DFT results

monoclinic CsAuCdSe$_{2}$ in C2/m, neutral antisite gold on the cadmium sublattice (AuCd), 30-atom cell, μ$_{i}$ = μ$_{i}$(pure element)
functional: HSE06 hybrid DFT
remark: doubtful: it includes the strain energy of another functional's geometry
formation enthalpy: 2.4 eV

Cd3ZnS3Te in P3m1
functional: PET-OMAD-S+D3(BJ) (machine-learned potential)
volume: 25 Å³/atom